DFT results

SCAN predicts that the (110) facet of RbAuC2 (P4/mmm) (9.5 Å film) (remark: doubtful: it includes the strain energy of another functional's geometry) has a surface energy γ of 0.2 J/m2. r2SCAN predicts that the (001) facet of Pd5Ag2 (C2/c) (10.7 Å film) has a surface energy γ of 1.6 J/m2. LDA predicts that the (010) facet of Mg3LaY2Ir3 (Amm2) (18.8 Å film) (remark: doubtful: it includes the strain energy of another functional's geometry) has a surface energy γ of 1.4 J/m2. r2SCAN+SOC gives the (110) surface of Cs2GeBr6 (Fm-3m) (3.8 Å film) (remark: doubtful: it includes the strain energy of another functional's geometry) a surface energy γ of 0.1 J/m2.